Computed values

an InGaPAs(010) slab (space group Cm) (4.1 Å thin film) was studied in HSE06@PBE, where its theoretical energy band gap equals 2.30 eV.